1. Ru(dmbd)(CO)3 adsorbed on Ru(10-15) precovered with 5.9 NH per nm², 1.69 nm² cell, dmbd: 2,3-dimethylbutadiene: RPBE//rev-vdW-DF2 (remark: the same calculation in rev-vdW-DF2 missed its lab check on clean surfaces; the layer rearranges into a higher form than its reference, and a lower one may exist; an adsorbed state may be short-lived; the search may have missed a lower arrangement of the layer) chemisorption or physisorption energy (negative if bound) -0.28 eV
2. H2O2 adsorbed on the (111) face of rhodium with an existing adlayer of 1.9 EtCp/nm², cell cross-section 1.57 nm^2: RPBE//rev-vdW-DF2 (remark: the same calculation in rev-vdW-DF2 missed its lab check on clean surfaces) chemisorption or physisorption energy (negative if bound) -0.29 eV